First-principles data

r²SCAN run on Au3Sn4 (C2/m), (100) surface, 11.3 Å film finished: surface formation energy = 0.70 J/m^2
MS0 run on Ba5Bi2O2 (C2/m), (110) face, 10.3 Å film (remark: doubtful: it includes the strain energy of another functional's geometry) finished: surface formation energy = 0.36 J/m^2
HSE run on NbRu3Co2Al4 (P4mm), (110) face, 6.4 Å film (remark: doubtful: it includes the strain energy of another functional's geometry) finished: surface formation energy = 2.36 J/m^2
PET-OMat-S (machine-learned potential) run on Au2Al (Cmc2_1), (010) face, 13.3 Å film finished: surface formation energy = 1.04 J/m^2
MACE-MPA-0 (machine-learned potential) run on layered LiRhO2, (11-20) face, 7.6 Å film finished: surface formation energy = 1.51 J/m^2
GGA-PBEsol run on La4InGa3 (R-3m), (11-20) face, 8.0 Å film (remark: doubtful: the cell's symmetry or starting geometry may have kept it from a lower structure) finished: surface formation energy = 0.97 J/m^2
PET-OMAD-S (machine-learned potential) run on RuIrPd (P3m1), (11-20) face, 6.8 Å film finished: surface formation energy = 2.71 J/m^2
r²SCAN run on TaNi (P4/nmm), (001) face, 11.5 Å film finished: surface formation energy = 3.50 J/m^2
HSE run on MoCo3Al2 (P4/mmm), (110) surface, 9.7 Å film (remark: doubtful: it includes the strain energy of another functional's geometry) finished: surface formation energy = 2.84 J/m^2
mBEEF run on Sr2GaSbP (P2_1/m), (100) face, 20.9 Å film (remark: doubtful: it includes the strain energy of another functional's geometry) finished: surface formation energy = 0.30 J/m^2
LDA run on Hg3STe2 (Imm2), (010) surface, 13.4 Å film (remark: doubtful: it includes the strain energy of another functional's geometry) finished: surface formation energy = 0.26 J/m^2
LDA run on Mg2Cd2S3Te (P3m1), (11-20) face, 4.2 Å film (remark: doubtful: it includes the strain energy of another functional's geometry) finished: surface formation energy = 0.45 J/m^2
r2SCAN+D3(BJ)+SOC run on CaRhBi2 (P4/nmm), (100) face, 9.0 Å film (remark: doubtful: it includes the strain energy of another functional's geometry) finished: surface formation energy = 0.69 J/m^2
GGA-PBEsol run on PdCuIn4 (I422), (100) face, 9.9 Å film finished: surface formation energy = 0.89 J/m^2
GGA-PBEsol run on Sc4Te4Se (C2/m), (110) face, 11.3 Å film finished: surface formation energy = 1.03 J/m^2
PET-OMAD-S (machine-learned potential) run on Nb5Ru6Pd (Immm), (001) face, 12.7 Å film finished: surface formation energy = 2.59 J/m^2
PET-MAD-S 1.6 (machine-learned potential) run on In6Al7 (R-3m), (10-11) face, 9.5 Å film finished: surface formation energy = 0.60 J/m^2
PET-OMAD-S (machine-learned potential) run on Ag6Cu (R-3), (10-11) face, 14.2 Å film finished: surface formation energy = 1.29 J/m^2
HSE run on LaPdIn (P-62m), (10-10) face, 6.6 Å film (remark: doubtful: it includes the strain energy of another functional's geometry) finished: surface formation energy = 1.08 J/m^2
HSE run on SnGeO4 (C2/m), (001) face, 14.8 Å film finished: surface formation energy = 0.55 J/m^2
r²SCAN run on ScPdP (Pnma), (010) face, 7.6 Å film finished: surface formation energy = 1.78 J/m^2
PET-OMat-S (machine-learned potential) run on Sc4NbCo5 (P4/mmm), (101) face, 12.1 Å film finished: surface formation energy = 1.98 J/m^2
HSE03 run on Ca2CdSb2 (Pnma), (110) face, 7.7 Å film (remark: doubtful: it includes the strain energy of another functional's geometry) finished: surface formation energy = 0.77 J/m^2
HSE run on CsSrCl3 (P4/mbm), (100) surface, 3.9 Å film finished: surface formation energy = 0.24 J/m^2
HSE run on RuRh3 (P63/mmc), (0001) surface, 4.3 Å film (remark: doubtful: it includes the strain energy of another functional's geometry) finished: surface formation energy = 2.29 J/m^2
r²SCAN run on LaNiRuGe2 (I-4m2), (100) face, 10.2 Å film finished: surface formation energy = 1.47 J/m^2
r²SCAN run on YbNi2P2 (I4/mmm), (100) face, 11.5 Å film finished: surface formation energy = 1.56 J/m^2
HSE run on Li4UO5 (I4/m), (110) face, 9.5 Å film finished: surface formation energy = 0.48 J/m^2
PET-OMat-S (machine-learned potential) run on CaPtAl (Pnma), (100) face, 7.1 Å film finished: surface formation energy = 1.09 J/m^2
r²SCAN run on Pd3Ag4 (Immm), (100) face, 7.0 Å film finished: surface formation energy = 1.37 J/m^2
HSE run on WTi2VC4 (R3m), (11-20) face, 4.5 Å film (remark: doubtful: it includes the strain energy of another functional's geometry) finished: surface formation energy = 3.55 J/m^2
r²SCAN run on SrCu2Se2 (P-3m1), (11-20) face, 4.1 Å film finished: surface formation energy = 0.39 J/m^2